DFT results

* NaCl₃ (space group Cmcm, #63): r2SCAN calculated band gap 2.77 eV
* BiTh₂ON (space group P4₂/mmc, #131): r2SCANh calculated band gap 1.05 eV